First-principles data

HSE06+D3(BJ) gives ordered Ta0.5Nb0.5S2 (P-3m1) (4:4 superlattice) a DOS near E_F (about ±0.4 eV) of 0.561 states/eV per atom.
HSE06 predicts that Zr2Ti2IrCu (Pmm2) (2:2 superlattice) has a DOS near E_F (about ±0.4 eV) of 0.525 states/eV per atom.
r²SCAN gives TiTaCo (Fmmm) a DOS near E_F (about ±0.4 eV) of 1.119 states/eV per atom.
r2SCAN+rVV10 gives LiCo2Si (Fm-3m) a DOS near E_F (about ±0.4 eV) of 0.534 states/eV per atom.
PBEsol+SOC predicts that CeSeCl (P4/nmm) (remark: doubtful: differences from other cells or methods may come from unequal k-meshes, smearings or other settings) has a DOS near E_F (about ±0.4 eV) of 2.368 states/eV per atom, a largest local magnetic moment (spin contribution) of 0.853 μB and a largest absolute orbital contribution to an atom's magnetic moment of 0.974 μB.
AM05 predicts that Ti3Ag (Pm-3n) has a DOS near E_F (about ±0.4 eV) of 1.283 states/eV per atom.
PBEsol+D3(BJ) gives ordered CaMg0.75Cd0.25 (Im-3m) a DOS near E_F (about ±0.4 eV) of 0.822 states/eV per atom.
v2-sregTM gives CaCoSi (P4/nmm) a DOS near E_F (about ±0.4 eV) of 0.578 states/eV per atom.
r²SCAN predicts that BaSrMg6Ag4 (Pmmm) (1:1 superlattice) has a DOS near E_F (about ±0.4 eV) of 0.521 states/eV per atom.
LDA gives Y3PAs2 (I4/mmm) a DOS near E_F (about ±0.4 eV) of 0.127 states/eV per atom.
WC gives ordered NbSe0.5S0.5 (Pmm2) (1:1 superlattice) a DOS near E_F (about ±0.4 eV) of 0.619 states/eV per atom.
HSE06 predicts that Mg2LiY (P4/mmm) (4 + 4 superlattice) has a DOS near E_F (about ±0.4 eV) of 0.578 states/eV per atom.
LAK gives Nb2Cu (I4/mcm) a DOS near E_F (about ±0.4 eV) of 0.875 states/eV per atom.
AM05 gives Ta2Zn3Pt3 (Pmc2_1) (2:2 superlattice) a DOS near E_F (about ±0.4 eV) of 0.522 states/eV per atom.
v2-sregTM gives TaCoPtAl (Pmma) (remark: doubtful: the average over energy may be far from the value at the Fermi level itself, and can even change the other way) a DOS near E_F (about ±0.4 eV) of 0.766 states/eV per atom.
r²SCAN gives A15 Ta3Au (Pm-3n) a DOS near E_F (about ±0.4 eV) of 1.079 states/eV per atom.